Simulation summary

Within rev-vdW-DF2, the band of the antisymmetric C-H stretch of CH3 bonded to N (4 modes per cell) at the reacting site after the step O-H* + O-Hf(NEtMe)3* → (O)2Hf(NEtMe)2* + HNEtMe (earlier: Hf(NEtMe)4 binds at O-H and loses NEtMe as HNEtMe) on amorphous SiO2 surface with 4.1 OH groups per nm² (1.5 nm² cell) (remark: such values missed their lab check in r2SCAN+rVV10; one small patch, and a learned potential made the glass; the product may have lower forms) is found to have an intensity-weighted harmonic frequency ΣI_iω_i/ΣI_i of 2934 cm^-1. The band of the Si-H stretch of SiH2 bonded to Cl and Si (2 modes per cell) at the reacting site after the step SiH3Cl(g) → SiH2Cl* + H* (at the two atoms of one dimer (bare Si and bare Si)) on Si(001)-2×1 surface without adsorbates (2.4 nm² cell) was studied in PBEsol (remark: the product may have lower forms), where its intensity-weighted harmonic frequency ΣI_iω_i/ΣI_i equals 2137 cm^-1. Within HSE06 at r2SCAN's lattice, a pair made of a carbon dopant on a silicon site and a carbon dopant on a nitrogen site in β-silicon nitride (space group P6_3/m) (charge +2, C1 but nearly Cs symmetry, local vibrational mode: the 2nd highest of 3) is found to have a harmonic wavenumber ν̃ of 1325 cm^-1. Within r2SCAN, Ti on Si's site next to interstitial N in 4H-SiC (space group P63mc) (4H polytype, charge -1, Cs symmetry, local vibrational mode: the 2nd highest of 4, an asymmetric Si-N-Ti stretch) is found to have a harmonic wavenumber ν̃ of 1028 cm^-1, a harmonic vibrational frequency with the defect's ¹⁴N replaced by ¹⁵N of 1013 cm^-1 and a harmonic frequency with ¹³C replacing one ¹²C atom 1.38 Å from the defect's N of 1015 cm^-1. Within r2SCAN+rVV10, the band of the antisymmetric Hf-O stretch of O bonded to three Hf (mixed with the antisymmetric Hf-O stretch of O bonded to two Hf; skeletal bend at Hf bonded to seven O; one mode per cell) at the reacting site before the step (O)2HfCl2* + H2O → (O)2HfCl(OH)* + HCl (earlier: HfCl4 binds at O-H and loses Cl as HCl, then the grafted group loses Cl as HCl to another O-H) on hydroxyl-terminated monoclinic HfO2(-111) with 2.3 terminal and 2.3 bridged OH per nm² (1.3 nm² cell) (remark: such values missed their lab check in r2SCAN+rVV10; less sure, as it couples to atoms that were held) is found to have a band position (harmonic approximation) of 622 cm^-1 and a harmonic band position after H → D exchange of 622 cm^-1. A pair made of a nitrogen interstitial and a nitrogen interstitial in hexagonal gallium nitride (charge +2, Cs symmetry, local vibrational mode: the highest of 8 found about its light atoms, shared by the defect's N and N) was studied in r2SCAN (remark: the defect has a further local mode, which wasn't calculated), where its harmonic wavenumber ν̃ equals 1387 cm^-1, its ω_harm (¹⁴N → ¹⁵N at both defect N sites) equals 1343 cm^-1 and its vibrational frequency in the harmonic approximation with an N at 1.34 Å from the defect's N labeled as ¹⁵N rather than ¹⁴N equals 1385 cm^-1. gaseous ZrO2⁺ (doublet, cation of: zirconium dioxide) was studied in ωB97X-D3(BJ), where its ω_harm (mode 1 of 3, numbered by increasing wavenumber) equals 201 cm^-1, its ω_harm (mode 2 of 3, numbered by increasing wavenumber) equals 637 cm^-1 and its ω_harm (mode 3 of 3, numbered by increasing wavenumber) equals 1041 cm^-1. Within HSE06 at r2SCAN's lattice, an oxygen interstitial in alpha-alumina (charge -2, C2 symmetry, local vibrational mode: the 2nd highest of 2, mostly of atoms other than the defect's O) (remark: its lab check passed, but had no case like this) is found to have a harmonic wavenumber for a supercell of 80 lattice sites with single-k-point sampling of 946 cm^-1. The band of the Si-H stretch of SiH bonded to two Ge and Si (one mode per cell) at the reacting site after the step SiH4(g) → SiH3* + H* (at the two atoms of one dimer (bare Si and bare Si)) on clean Si0.5Ge0.5(001)-2×1 (2.5 nm² cell) was studied in r2SCAN+rVV10 (remark: the product may have lower forms), where its band position (harmonic approximation) equals 2154 cm^-1, its Morse-estimated fundamental ν01 equals 2074 cm^-1 and its harmonic band position after H → D exchange equals 1550 cm^-1. Within HSE06 at r2SCAN's lattice, a pair made of a germanium dopant on a gallium site and a carbon dopant on an oxygen site in beta-gallium oxide (space group C2/m) (charge -1, at a 4-fold site of O and a 4-fold site of Ga, Cs symmetry, local vibrational mode: the only one, mainly a stretch of Ge-C) (remark: its lab check passed, but had no case like this) is found to have a harmonic wavenumber ν̃ of 955 cm^-1. Within PBEsol, the band of the skeletal bend at C bonded to two C and N (mixed with the skeletal bend at CH bonded to two C and Ru; the highest in wavenumber of 3 such; one mode per cell) at the reacting site after the step aniline → NHPh* + H* (aniline dissociates at a bond to H) on bare Ru(0001) (1.0 nm² cell) (remark: such values missed their lab check in r2SCAN+rVV10; the product may have lower forms) is found to have a band position (harmonic approximation) of 654 cm^-1. The band of the O-H stretch of hydrogen-bonded OH2 bonded to Al (the 6th highest in wavenumber of 6 such; one mode per cell) on AlN(0001) slab with its topmost Al atoms present as 75% Al–OH and 25% Al–H2O (1.0 nm² cell) was studied in rev-vdW-DF2 (remark: the slab has an unscreened polarization field), where its band position (harmonic approximation) equals 2490 cm^-1. Within PBEsol, the band of the rock of CH3 bonded to Si (mixed with the antisymmetric Si-C stretch of CH3 bonded to Si; the 3rd highest in wavenumber of 3 such; 3 modes per cell) at the reacting site after the step Ge-H* + SiMe3(NMe2) → Ge-SiMe3* + HNMe2 on H-passivated Ge(100)-2×1 surface made up of H–Ge–Ge–H dimers (1.3 nm² cell) (remark: the product may have lower forms) is found to have an intensity-weighted harmonic frequency ΣI_iω_i/ΣI_i of 670 cm^-1. gaseous TaS2⁺ (singlet, cation of: tantalum disulfide) was studied in ωB97X-D3(BJ), where its ω_harm (mode 1 of 3, numbered by increasing wavenumber) equals 202 cm^-1, its ω_harm (mode 2 of 3, numbered by increasing wavenumber) equals 589 cm^-1 and its ω_harm (mode 3 of 3, numbered by increasing wavenumber) equals 613 cm^-1.